{"formula": "oxygen dangling bond (two aluminum neighbors) with added hydrogen close to the interface of amorphous Al2O3 on single-layer WSe2", "case": "depth in a-Al2O3 = 1.5 Å, relative to interface 1", "xc": "HISS", "remark": "one site in one model; a lower structure may be missing; not checked against measurements", "binding energy (positive if bound) relative to a free H atom (Fermi level at the VBM of monolayer WSe2) [eV]": 3.73, "binding energy (positive if bound) relative to a free H atom (Fermi level at mid-gap of monolayer WSe2) [eV]": 2.82, "binding energy (positive if bound) relative to a free H atom (Fermi level at the CBM of monolayer WSe2) [eV]": 1.91}
{"formula": "a-Si3N4 with 4.3 NH2/nm² and 4.3 NH/nm²", "case": "reaction N-H* + PH2(tBu) → N-PH2* + isobutane (PH2(tBu) = (tert-butyl)phosphine), cell footprint 1.16 nm², gas pressure set to 10 Pa", "xc": "transition-state theory on r2SCAN+rVV10", "remark": "this method missed its lab check on sticking probabilities; its edge-sharing tetrahedra may be unusually reactive; one patch of a glass that a learned potential made; the slab has a lower form; with estimated vibrations", "log10 of the net rate per site in s⁻¹, ignoring competing reactions (150 °C)": -28.7, "log10 of the net rate per site in s⁻¹, ignoring competing reactions (250 °C)": -23.4, "log10 of the net rate per site in s⁻¹, ignoring competing reactions (350 °C)": -19.7, "log10 of the net rate per site in s⁻¹, ignoring competing reactions (450 °C)": -17.1}
{"formula": "substitutional F at the Co site 1.9 Å below the Co/Si-terminated CoSi2(110) surface", "case": "F displaced from the lattice site after relaxation", "xc": "r2SCAN+rVV10 on rescaled rev-vdW-DF2 geometries", "remark": "the same calculation in rev-vdW-DF2 missed its lab check on pure metals; metastable, as the impurity lies over 1 eV lower away from the site", "substitution energy (F taken from gaseous HF minus ½ H2, Co returned to ferromagnetic solid Co) [eV]": 2.46, "segregation energy (from the like site 3.8 Å deep, negative if this site is favored) [eV]": 0.12}
{"formula": "hydroxylated α-Al2O3(0001) surface with 15.3 bridging OH groups per nm²", "case": "Cl atom (in C3H7Cl2Si; bonded to Si; accepting an H bond from O; one of 2 alike) of the adsorbed product of the step O-H* + Si(nPr)Cl3 → O-Si(nPr)Cl2* + HCl, θ = 0.73 nm⁻²", "xc": "r2SCAN ΔSCF on r2SCAN+rVV10 geometries", "remark": "its lab check passed, but had no case like this; the product may have lower forms", "core-level Cl 2p3/2 binding energy (from the vacuum level of the adsorbate-free surface, calibrated to one measured line) [eV]": 203.93}
{"formula": "adsorbate-free cubic-phase TaN(100) with structural distortion", "case": "C atom (in CF2; bonded to 2 F, and to Ta of the surface) of reacted CF4 (split into CF2 (on Ta) and 2 × F (on Ta)), θ = 0.65 nm⁻²", "xc": "PBEsol ΔSCF on r2SCAN+rVV10 geometries", "remark": "its lab check passed, but had no case like this; the thin slab distorts; the surface is metastable, as it has a lower form; the slab is probably too thin, so it may be 0.4 eV off; other products may be lower", "core-level C 1s binding energy (from the Fermi level, calibrated to one measured line) [eV]": 286.28}
{"formula": "gas-phase reaction Al(CH3CH(CH3)O)(CH3)2 + cyclo[OSiH2OSiH2] → Al(OSiH2OSiH2CH3)(CH3CH(CH3)O)(CH3)", "case": "second reactant: a molecular model of a siloxane ring of two Si; surface modeled: silica", "xc": "PBE0-D3(BJ)//ωB97X-D3(BJ)", "remark": "not checked against measurements", "activation enthalpy at 298 K (from separated reactants, singlet path) [kJ/mol]": -59.5}
{"formula": "a-HfO2 (6.7 OH/nm²)", "case": "intact adsorbed AsH3, θ = 0.84 nm⁻²", "xc": "r2SCAN on r2SCAN+rVV10 geometries", "remark": "one small patch, and a learned potential made the glass", "shift of the vacuum level by the adsorbate (relative to the adsorbate-free surface) [eV]": -0.12}
{"formula": "pristine Ru(0001)", "case": "reaction HfCp(OMe)3 → C8H13HfO3* + H* (by C-H scission; HfCp(OMe)3 = (cyclopentadienyl)trimethoxohafnium) at a full inhibitor layer of butanethiol (bound by BuSH → C4H9S* + ½ H2; 5.7 per nm²), 1.57 nm² supercell", "xc": "r2SCAN+rVV10", "remark": "not checked against measurements; from a constrained structure, not a true saddle; the inhibitors move aside, over an unknown barrier", "transition-state energy (relative to the separated reactants) [eV]": 3.53, "activation barrier (from the adsorbed state) [eV]": 4.08, "shift of the transition-state energy by the inhibitor (inhibited less uninhibited surface, each at its best site) [eV]": 6.01}
{"formula": "TiSi(210) surface reaction Si2Cl6* → SiCl2SiCl3* + Cl* (Si-terminated slab, cell edges b < c < a)", "xc": "harmonic transition-state theory on rev-vdW-DF2", "remark": "this method missed its lab check on barriers; DFT didn't follow the whole path; the saddle is mainly another motion than the bond's breaking", "log10 of the forward rate constant in s⁻¹ (200 °C)": 11.7, "log10 of the forward rate constant in s⁻¹ (300 °C)": 11.8, "log10 of the forward rate constant in s⁻¹ (400 °C)": 11.9, "log10 of the backward rate constant in s⁻¹ (300 °C, per site at unit coverages)": -4.5, "log10 of the reaction probability per collision from the gas (300 °C)": 0.0}
{"formula": "gaseous Al(CH3O)Cl2", "case": "10 Pa in 100 Pa N2", "xc": "unimolecular rate theory on ωB97M(2)//PBE0-D3(BJ)", "remark": "the same calculation in ωB97M-V missed its lab check on main-group rates", "log10 of the total one-step unimolecular decomposition rate in s⁻¹ (100 °C)": -13.1, "log10 of the total one-step unimolecular decomposition rate in s⁻¹ (200 °C)": -7.5, "log10 of the total one-step unimolecular decomposition rate in s⁻¹ (300 °C)": -3.9, "log10 of the total one-step unimolecular decomposition rate in s⁻¹ (400 °C)": -1.4, "temperature at which the total one-step unimolecular decomposition rate reaches 0.01 s⁻¹ [°C]": 370}
{"formula": "WSi2", "sg": "I4/mmm", "case": "Ta on W's site, rich limits set by the pure elements or spontaneous vacancies, ignoring other compounds", "xc": "r²SCAN", "remark": "not checked against measurements; may not be converged with the cell's size", "solution energy (W-rich, Ta from bulk Ta) [eV]": -0.23, "solution energy (Si-rich, Ta from bulk Ta) [eV]": -1.17}
{"formula": "single Pb atom on freestanding graphene containing a V6 pore (one missing hexagon)", "xc": "HSE06+rVV10 on r2SCAN+rVV10 geometries", "remark": "not checked against measurements; assumes that the spin changes freely; leaving the opening costs more; this method shows no barrier at that structure", "barrier to pass through the sheet from where it lands [eV]": -0.01}
{"formula": "a-InGaZnO (In:Ga:Zn = 3:1:2)", "case": "O atom (bonded to 2 In and 1 Zn; to 3 In and 1 Zn without the defect; 3.31 Å from the defect) at an O vacancy holding two H (charge +2; as one H on metal and a hydroxyl; the missing O was bonded to 1 In, 1 Ga and 2 Zn; nearest metals Zn at 1.7 Å, Ga at 2.0 Å, Zn at 2.1 Å, In at 3.0 Å and Ga at 3.4 Å)", "xc": "HSE06 on r2SCAN geometries", "remark": "such values missed their lab check; a learned potential made the glass; includes a lasting rearrangement of the glass", "quadrupole coupling C_Q of ¹⁷O [MHz]": 4.32}
{"formula": "the reaction C2H6* → C2H5* + H* on N/Ti-terminated TiN(100)", "xc": "optB88-vdW//rev-vdW-DF2", "remark": "not checked against measurements", "reaction energy (each species adsorbed separately) [eV]": 0.95}
{"formula": "solid Al(thf)Br3", "case": "molecular crystal, space group P21, an ordered model of a disordered crystal", "xc": "rev-vdW-DF2", "density [g/cm³]": 2.339, "lattice constant along the unique axis [Å]": 10.723, "lowest optical phonon wavenumber at Γ [cm-1]": 20}
{"formula": "Al at the Σ13 (431)[-111] symmetric tilt grain boundary in bcc Mo", "case": "one solute atom per 1.01 nm²", "xc": "RPBE", "remark": "only its sign in r2SCAN was checked against measurements", "Rice-Wang change in the work of separation per solute atom (negative if embrittling) (solute at its most stable site on either fracture surface) [eV]": -0.76}
{"formula": "a-TiO2 (4.1 OH/nm²)", "case": "reaction Ru(tmm)(CO)3 → Ru(tmm)(CO)2* + CO (Ru(tmm)(CO)3 = tricarbonyl(trimethylenemethane)ruthenium) at a full inhibitor layer of pyridine (bound by pyridine + H* → C5H6N*; 1.4 per nm²), 1.46 nm² supercell", "xc": "HSE06-D3(BJ)//r2SCAN+rVV10", "remark": "not checked against measurements; one patch of a glass that a learned potential made; the reference layer relaxed to a lower form; the separated products may be too high", "reaction energy (from the separated reactants to the separated products) [eV]": 0.48}
{"formula": "hydrogenated amorphous silicon nitride (SiN:H) with 20% H (modelled as Si44N62H26)", "case": "reaction Si-N + H2 → Si-H + H-N of one molecule with one Si-N bond, at one 1.78 Å bond picked for a low product, with the attacked Si bonded to 4 N, and the leaving N to 3 Si at angles of 124° and 124° to the bond, at the transition state", "xc": "r2SCAN+rVV10", "remark": "the glass is a bond-switching model; other bonds change too", "imaginary wavenumber with the rest of the glass held still [cm-1]": 1210, "distance from the attacked Si to the leaving N [Å]": 2.02, "distance from the attacked Si to the molecule's attacking H [Å]": 1.65, "distance from the molecule's attacking H to the transferred H [Å]": 0.98, "distance from the leaving N to the transferred H [Å]": 1.43}
{"formula": "a-SiO2 (4.1 OH/nm²)", "case": "reaction O-H* + HfCpCl3 → O-HfCl3* + CpH (HfCpCl3 = trichloro(cyclopentadienyl)hafnium) at a full inhibitor layer of acetic acid (bound by AcOH + OH* → C2H3O2* + H2O; 3.4 per nm²), less one molecule per cell,, 1.45 nm² supercell", "xc": "ωB97M-V//r2SCAN+rVV10", "remark": "not checked against measurements; one patch of a glass that a learned potential made; the slab has a lower form", "transition-state energy (relative to the separated reactants) [eV]": 0.51, "activation barrier (from the adsorbed state) [eV]": 1.53, "shift of the transition-state energy by the inhibitor (inhibited less uninhibited surface, each at its best site) [eV]": 0.39, "reaction energy (from the separated reactants to the adsorbed products) [eV]": -0.96, "reaction energy (from the separated reactants to the separated products) [eV]": -0.73}
{"formula": "CH2N on Ni-terminated δ-Ni2Si(100), indexed with b < a < c", "xc": "rev-vdW-DF2", "shortest bond from adsorbate N to surface Si [Å]": 1.80, "shortest bond from adsorbate N to surface Ni [Å]": 1.89, "C-H bond length within the adsorbate [Å]": 1.10, "C-N bond length within the adsorbate [Å]": 1.28}
{"formula": "tantalum trialuminide (Al3Ta)", "sg": "I4/mmm", "case": "D0_22 structure, 0.2 at.% excess Ta", "xc": "RPBE + transition-state theory with r2SCAN vibrations", "remark": "the same calculation in r2SCAN missed its lab check on diffusion in compounds; a lower path may exist", "Arrhenius activation energy at 300 °C of the net-transport (not tracer) diffusivity of Ta (along c) [eV]": 2.49, "log10 of the net-transport (not tracer) diffusivity of Ta in cm²/s at 100 °C (along c)": -37.5, "log10 of the net-transport (not tracer) diffusivity of Ta in cm²/s at 300 °C (along c)": -25.8, "log10 of the net-transport (not tracer) diffusivity of Ta in cm²/s at 400 °C (along c)": -22.5}
{"formula": "the reaction CH3C(CH2)OH* → CH3C(CH)OH* + H* on Rh(211)", "xc": "harmonic transition-state theory on r2SCAN+rVV10//rev-vdW-DF2", "remark": "the same calculation in rev-vdW-DF2 missed its lab check on barriers; the slab's lower magnetic state isn't used", "log10 of the forward rate constant in s⁻¹ (200 °C)": 9.5, "log10 of the forward rate constant in s⁻¹ (300 °C)": 10.2, "log10 of the forward rate constant in s⁻¹ (400 °C)": 10.7, "log10 of the backward rate constant in s⁻¹ (300 °C, per site at unit coverages)": 8.1, "log10 of the reaction probability per collision from the gas (300 °C)": 0.0}
{"formula": "otherwise H-terminated Si(001)-(2×1)", "case": "reaction Cl* + H* → HCl(g) (recombinative desorption; both atoms leave one Si atom) with both atoms from the first of two neighbouring top atoms that aren't dimerised (SiH-Cl and SiH-H), 2.36 nm² surface cell", "xc": "rev-vdW-DF2//r2SCAN+rVV10", "remark": "r2SCAN+rVV10 missed its lab check on barriers", "activation barrier [eV]": 2.43, "reverse barrier (from the adsorbed products) [eV]": 0.46}
{"formula": "ZrSi2", "sg": "Cmcm", "case": "(010) surface, outer planes as cut: Si2/Zr/Si/Si at depths of 0.0/2.1/2.9/4.5 Å, axes: 3.7 × 14.8 × 3.7 Å", "xc": "optB88-vdW//rev-vdW-DF2", "remark": "not checked against measurements", "surface energy (at mid-range chemical potentials) [J/m2]": 2.1}